Simulation summary

With DFT (LDA), we obtain for BeCd₄Zn₃Te₈ (beryllium cadmium zinc telluride) (No. 6) ((100) plane strained biaxially by +2%) a volume of 29.7 Å³/atom. With DFT (PBE), we obtain for Ga₃P₂As (No. 156) a volume of 21.8 Å³/atom. With DFT (PBEsol), we obtain for Pb₃Hf₂SnO₉ (lead hafnium tin oxide) (No. 123) (at 3 gigapascals) a volume of 13.5 Å³/atom. Calculations on Zn₂GeSiN₄ (No. 7) (uniaxial strain ε = -1% along [001]) with DFT (PBE) yield a volume of 11.1 Å³/atom.